GGA-PBEsol predicts that AlB4N5 (R3m) (pressurized to 5 GPa) has a cell volume per atom of 7 Å^3/atom.
r²SCAN+SOC predicts that MgAgCu (P4/nmm) has a formation energy of -0.1 eV atom⁻¹.
LDA gives Au4Si (I-42m) a cell volume per atom of 17 Å^3/atom.
DD-RSH-CAM gives SrLa2SnO6 (R-3) (uniaxial [11-20] strain of -4.5%) a calculated bandgap energy of 6.7 eV.
GGA-PBEsol gives ordered Ba0.5Sr0.5 (Fd-3m) a dimensionless electron–phonon coupling λel-ph of 0.481 and a conduction-electron mean free path at room temperature of 5.297 nm.
PET-OMAD-S (machine-learned potential) predicts that Ag2GeS3 (Cc) (remark: without LO-TO splitting) has a highest Γ-point phonon frequency of 400 1/cm.
r²SCAN gives BaSrOsH6 (F-43m) an electron effective mass of 0.93 m_0.
HISS gives BaRh2AsP (I4mm) a calculated bandgap energy of 0.0 eV.